DFT results

According to BLYP, Ge substituting for P (site 3 of 4) in InAl6P4As3 in R3m (1 in 12) (remark: doubtful: it includes the strain energy of another functional's geometry) has a substitution energy of 1.97 eV.
According to r2SCAN, Nb<sub>2</sub>Te<sub>3</sub> in P2<sub>1</sub>/m has a formation energy of -0.53 eV atom⁻¹.
At the PBEsol level, Fr<sub>2</sub>HgF<sub>2</sub>Cl<sub>2</sub> in I4/mmm shows a formation energy of -1.82 eV atom⁻¹.
At the PBEsol level, tantalum replacing scandium (TaSc) (8-fold site) in Sc<sub>4</sub>Pt<sub>3</sub>Ag in R-3m (sublattice concentration 1/16) shows an electronic density of states near the Fermi level (within about 0.4 eV) of 0.735 states/eV per atom.
At the PBEsol level, LiScPdGe in F-43m shows a VRH shear modulus G of 55.13 GPa, a Young's modulus (Voigt–Reuss–Hill average) of 141.7 GPa, an elastic stiffness c11 of 146.1 GPa and an elastic stiffness c12 of 92.26 GPa.
At the HSE06 level, a neutral Mo vacancy in Mo2Al in P-3m1 (27-atom cell, Al-rich) (remark: doubtful: it includes the strain energy of another functional's geometry) shows an energy of formation of 2.25 eV.
According to SG4, Ta3In in P4/mmm has an incompressibility of 171 GPa.
According to r2SCAN, CdInPSe(11-20) surface in R3m (6.3 Å thick film) has a valence band maximum below the vacuum level of 5.67 eV.
At the PBEsol level, nickel replacing copper (NiCu) in wurtzite-stannite copper zinc silicon selenide (sublattice concentration 1/8) shows a substitution energy of 0.63 eV.
According to HISS, a neutral gallium antisite on the boron site (GaB) in a sheet of GaBNP (32 atoms per supercell) has a conduction band minimum below the vacuum level of 3.60 eV.
According to r2SCAN+SOC, Ta<sub>3</sub>Mo<sub>2</sub>(110) surface in I4/mmm (4.5 Å thick film) (remark: doubtful) has an electronic density of states near the Fermi level (within about 0.2 eV) of 0.992 states/eV per atom.
At the HSE06 level, Ga<sub>3</sub>AlP<sub>3</sub>Sb(11-20) surface in R3m (6.0 Å thick film) shows a surface energy of 0.73 J m-2.
According to MACE-MPA-0 (machine-learned potential), molybdenum replacing magnesium (MoMg) in magnesium dicarbide in P4<sub>2</sub>/mnm (sublattice concentration 1/16) has a substitution energy of 2.18 eV.
According to PBEsol, BaCaZn(101) surface in P4/nmm (11.1 Å thick film) has a surface energy of 0.60 J m-2.
According to r2SCAN+D3(BJ), C substituting for N (site 4 of 7) in ScGa3Al3N7 in R3m (14.3% C) has a calculated highest occupied to lowest unoccupied eigenvalue gap of 0.000 eV.
At the AM05 level, a neutral indium interstitial (In<sub>i</sub>) in Pd<sub>8</sub>In<sub>2</sub>Bi in P4/mmm (33-atom supercell, elemental reference states) (remark: doubtful: it includes the strain energy of another functional's geometry) shows an energy of formation of -0.38 eV.
At the HSE06 level, the (010) surface of Ag2HgGeS3Te in Cm (8.0 Å film) shows a conduction band minimum below the vacuum level of 4.23 eV.
At the r2SCAN level, the (11-20) surface of Mg3TiRh4 in R-3m (8.7 Å film) shows a surface energy of 1.84 J m-2.
According to PBEsol+D3(BJ), Mg3Se2Te in Cm has a mean atomic volume of 27.9 Å^3/atom.
According to PBEsol, Ga<sub>4</sub>AlN<sub>3</sub>P<sub>2</sub> in C2 has a unit-cell parameter a of 10.76 angstrom, a cell length b of 4.874 angstrom, a lattice parameter c of 7.615 angstrom, a density of 4.773 g/cm3, an average distance from each atom to its closest neighbor of 2.026 angstrom and a conventional unit cell angle β of 134.4 deg.
At the r2SCAN level, copper replacing cadmium (CuCd) (site 1 of 3) in Mg<sub>2</sub>Cd<sub>3</sub>STe<sub>4</sub> in Cm (sublattice concentration 1/9) (remark: doubtful) shows a net spin magnetic moment per cell of 0.500 Bohr magnetons and a highest spin moment of any atom of 0.143 Bohr magnetons.
According to MGGAC, Cu2SnCl6 in R-3 (remark: doubtful) has a hole effective mass (harmonic mean over directions) of 5.884 m_e.
According to LDA, a free-standing 2D crystal of monoclinic VPtSe3Te in Pm (1-layer slab) (remark: doubtful) has a vacuum work function of 5.05 eV.
At the rVV10 level, a neutral missing sulfur atom (VS) (next to 2 Mo and 1 Ta) in ZrTa<sub>2</sub>MoS<sub>8</sub> in Pmm2 (24 atoms per supercell) shows an electronic density of states near the Fermi level (within about 0.4 eV) of 0.451 states/eV per atom, a spin polarization P close to the Fermi level of 7.43 %, a net spin magnetic moment per cell of 2.093 Bohr magnetons and a highest spin moment of any atom of 0.337 Bohr magnetons.
According to PBEsol, FePt<sub>3</sub>Cu<sub>2</sub>(010) surface in Cmmm (17.5 Å thick film) has an electronic density of states near the Fermi level (within about 0.2 eV) of 0.681 states/eV per atom, a spin polarization P close to the Fermi level of -37.36 % and a highest spin moment of any atom of 3.320 Bohr magnetons.
According to r2SCAN, sulfur replacing carbon (SC) (site 2 of 3) in Zr<sub>4</sub>Ta<sub>2</sub>C<sub>5</sub> in C2/m (sublattice concentration 1/15) has an electronic density of states near the Fermi level (within about 0.4 eV) of 0.285 states/eV per atom.
At the HSE06+D3 level, a sheet of Sn<sub>2</sub>Ge<sub>2</sub>S<sub>3</sub>Se<sub>5</sub> in Pm (3-layer slab) shows an average distance from each atom to its closest neighbor of 2.498 angstrom, an out-of-plane distance between the outermost atoms of 15.54 angstrom and a mean interlayer distance of 6.238 angstrom.
According to HSE12s, Fr<sub>3</sub>IrF<sub>6</sub>(110) surface in Fm-3m (13.6 Å thick film) (remark: doubtful: the cells may differ in a second way, such as a distortion that only some of them made, so their differences needn't come from the stated change) has a calculated E<sub>g</sub> of 3.40 eV.
At the r2SCAN level, bismuth replacing selenium (BiSe) (next to 1 Cu and 2 Sc) in BaScCuSe<sub>3</sub> in P2<sub>1</sub>/m (sublattice concentration 1/12) shows a unit-cell parameter a of 8.613 angstrom, a cell length b of 4.050 angstrom, a lattice parameter c of 9.311 angstrom, an avg. dopant–NN distance (3 neighbors) of 2.833 angstrom and a ΔV/V (per-atom volumes) of 2.339 %.
According to PBEsol, tin replacing lead (SnPb) in Rb<sub>2</sub>ThPbS<sub>4</sub> in P2/m (sublattice concentration 1/4) has a substitution energy of 0.26 eV.
At the PBEsol level, Co<sub>3</sub>Si in Pmmn shows an electronic density of states near the Fermi level (within about 0.2 eV) of 1.209 states/eV per atom, a spin polarization P close to the Fermi level of -49.99 % and a highest spin moment of any atom of 1.018 Bohr magnetons.
At the HISS level, a (100) film of copper(II) niobate (~11 Å thick, indexed on the ordered crystal's axes) (remark: not the ground state) shows a conduction band minimum below the vacuum level of 3.75 eV.